PtTe2Br6 in P-1 | rev-vdW-DF2 | magnetic moment: 0.00 μB/atom
Zn2Ca in I41/amd, no. 141 | r2SCAN | magnetic moment: 0.00 μB/atom
Pd2CuNa6O6 in Immm, no. 71 | r2SCAN | magnetic moment: 0.00 μB/atom
Ni2KSe2 in I4/mmm, no. 139 | linear response in PBEsol | λe-ph: 0.83
AlBS3 in P61, no. 169 | HSEsol | formation energy: -0.84 eV/atom
Co3Fe4Si in Im-3m, no. 229 | r2SCAN | formation energy: -0.15 eV/atom
Hf3Pt in Cmcm | PBE | crystal density: 14.53 g/cc | energy above the lowest-energy combination of other phases: 22 meV per atom | crystal binding energy relative to isolated atoms: 6.73 eV/atom | DOS(EF): 1.19 per eV per atom
Fe2BiCsO5 in P2/c, no. 13 | r²SCAN+U | magnetic moment: 0.00 μB/atom
ThLiGeF7 in P1, no. 1 | r2SCAN | crystal density: 5.08 g/cc | energy above the lowest-energy combination of other phases: 74 meV per atom | crystal binding energy relative to isolated atoms: 5.23 eV/atom
CuAu7 in I4/mmm | r2SCAN | cell volume per atom: 17.1 A^3/atom
Li2S in P4/nmm | r2SCAN | formation energy: -1.42 eV/atom [experiment: Li2S (Fm-3m): formation enthalpy -441 kJ/mol (298 K)]
In4Pd4Li3 in Pm, no. 6 | r²SCAN+rVV10 | formation energy: -0.54 eV/atom